- freestanding (100)-oriented film of rocksalt MgO (Fm-3m, 8 cation layers thick), 2×2 cell, with 2 NH3 taken up on each face per 35 Å² cell: r²SCAN+rVV10 average adsorption energy E_ads per NH₃ molecule, referenced to the clean slab (negative if favourable) -0.609 eV
- isolated neutral Zn–Tc atom pair, lowest electronic state found: scalar-relativistic r²SCAN HOMO level at 0.7 Å separation -3.97 eV, HOMO level at 0.8 Å separation -4.00 eV, HOMO level at 0.9 Å separation -4.07 eV, HOMO level at 1 Å separation -4.20 eV, HOMO level at 1.1 Å separation -4.35 eV, HOMO level at 1.2 Å separation -4.61 eV
- amorphous TiO2 with 4.1 OH per nm², carrying the product of Mo(CO)6 → Mo(CO)5* + CO, reaction Mo(CO)5* + H2 → Mo(CO)4(H2)* + CO, 1.46 nm² cell: r²SCAN+rVV10 (remark: one patch of a glass that a learned potential made) dTS(Mo–H) of the bond formed in the reaction 3.03 angstrom, dTS(Mo–C) of the bond cleaved in the reaction 3.32 angstrom, lower bound on the saddle-point imaginary frequency 98 cm-1
- layered hexagonal phase of GaN containing calcium at 8.33% and tantalum at 4.17% of the cation sites, constrained to stay flat, stress-free, one quasi-random Ga42Ca4Ta2N48 cell: r²SCAN+rVV10 V/N_cation 23.06 Å3, lattice parameter ratio c/a 1.385
- atomic C adsorbed on Si-terminated ZrSi2(021) (axes c < a < b): optB88-vdW//rev-vdW-DF2 (remark: the same calculation in rev-vdW-DF2 missed its lab check) formation energy with CH₄(g) and H₂(g) as reference states 1.30 eV
- SiO₂ on Si₀.₇₅Ge₀.₂₅(110) strained to the silicon lattice, Si dangling bond (backed by three Si, a centre of the Pb family) with added H near the interface, 1.0 Å into the Si0.75Ge0.25 from interface 1: HSE (remark: one site in one model; a lower structure may be missing; this method missed its lab check) binding energy (positive if bound) relative to interstitial H 9.5 Å into the Si0.75Ge0.25 (Fermi level at the VBM of Si0.75Ge0.25) 2.27 eV, binding energy (positive if bound) relative to interstitial H 9.5 Å into the Si0.75Ge0.25 (Fermi level at mid-gap of Si0.75Ge0.25) 2.72 eV, binding energy (positive if bound) relative to interstitial H 9.5 Å into the Si0.75Ge0.25 (Fermi level at the CBM of Si0.75Ge0.25) 2.08 eV
- the gas-phase dissociative electron attachment e⁻ + Sc(OH) → Sc + OH⁻: PBE0-D3(BJ)//ωB97X-D3(BJ) (remark: not checked against measurements) thermochemical threshold Eth(0 K) 3.29 eV
- Pca2_1 ZrO₂:Ce (6.25% of cation sites) with the dopants placed in successive adjacent cation planes perpendicular to the polar phase's c axis, stress-free, Zr30Ce2O64 cell, single domain, axis 1 the long one and 3 along the polarization as counted from fluorite: r²SCAN (remark: not checked against measurements) piezoelectric strain constant d33 -2.2 pm/V, piezoelectric strain constant d31 -3.8 pm/V, piezoelectric strain constant d32 -3.1 pm/V, piezoelectric strain constant d15 -3.4 pm/V, piezoelectric strain constant d24 8.8 pm/V, d33,f (clamped film, along c) -4.33 pm/V
- amorphous Ga-Zn oxide (Ga:Zn = 1:1), O atom (neighbours Ga at 1.84 Å (which has 4 O), Ga at 1.87 Å (3 O), Zn at 1.96 Å (3 O); 3.02 Å from the defect) at an O vacancy holding two H (charge +1; as H2; the missing O was bonded to 2 Ga and 2 Zn; nearest metals Ga at 1.9 Å, Zn at 2.4 Å, Zn at 3.0 Å, Zn at 3.0 Å and Ga at 3.1 Å): HSE06 on r²SCAN geometries (remark: a learned potential made the glass; this form is never the stable one in HSE06) s-like net spin within the atom's PAW radius 0.018 electrons, p-orbital spin population in the atom's PAW sphere 0.052 electrons
- layered hexagonal GaN doped with 33.3 cat% Y, held flat, clamped to the wurtzite phase's (0001) plane at +3% biaxial strain, one quasi-random Ga32Y16N48 cell: r²SCAN (remark: not checked against measurements) a 3.507 angstrom, c-axis lattice parameter 4.919 angstrom
- pristine (0001) facet of Co, ordered monolayer of the phosphonic acid C11H23O3P (R-PO(OH)2 → RPO3H* + ½ H2, R = undec-10-enyl), 3.17 molecules per nm², 1 per cell: optB88-vdW on rev-vdW-DF2 geometries (remark: not checked against measurements) energy of reaction per attached molecule starting from the unfunctionalised substrate and the gas (negative if downhill) -2.94 eV
- N_O in amorphous In-Ga-Zn-O (In:Ga:Zn = 2:3:1), charge +1, as N bonded to an O, with O bonded to Ga at 2.07 Å, Ga at 2.17 Å, In at 2.51 Å, and N bonded to Ga at 2.01 Å, In at 2.13 Å, In at 2.28 Å: r²SCAN (remark: a learned potential made the glass) oxygen–nitrogen bond length 1.510 angstrom, ω_max of the defect (harmonic, host fixed) 782 cm-1, Bader charge on that O atom -0.86 e, Bader charge on that N atom -0.88 e